We ran BLYP on Sc2Ti2BiSb (I4mm) (remark: doubtful: it includes the strain energy of another functional's geometry) and found that its heat of formation is -0.43 eV atom⁻¹.
We ran SCAN+rVV10 on MgTaPtAu (P4mm, #99) and found that its heat of formation is -0.67 eV atom⁻¹.
We ran HSE06 on Ba3GeS4 (P4/mmm, #123) and found that its heat of formation is -1.63 eV atom⁻¹.
We ran HSE06 on Hf2TaVGe2 (Immm, #71) and found that its heat of formation is -0.72 eV atom⁻¹.
We ran PBEsol on GeSb2Se4 (I-4m2, #119) and found that its heat of formation is -0.18 eV atom⁻¹.
We ran r2SCAN on Co3Ni5Al4 (P3m1) and found that its heat of formation is -0.43 eV atom⁻¹.
When CaGa (Pnma, #62) is calculated with AM05 (remark: doubtful: it includes the strain energy of another functional's geometry), the heat of formation is -0.44 eV atom⁻¹.
When Zr2MoC2 (P-6m2, #187) is calculated with PET-OMAD-S (machine-learned potential), the heat of formation is -0.51 eV atom⁻¹.
We ran r2SCAN+SOC on TiW2Al2 (P4/mbm) and found that its heat of formation is -0.07 eV atom⁻¹.
When NbZrGe2O8 (P-42m, #111) is calculated with revTPSS (remark: doubtful: it includes the strain energy of another functional's geometry), the heat of formation is -2.11 eV atom⁻¹.
We ran PBEsol on Co4PdSi5 (P4/m, #83) and found that its heat of formation is -0.48 eV atom⁻¹.
When rock-salt ZrN (Fm-3m) is calculated with LDA (remark: doubtful: it includes the strain energy of another functional's geometry), the heat of formation is -2.20 eV atom⁻¹. Measurements on it find a formation enthalpy of -87 kcal/mol (298 K).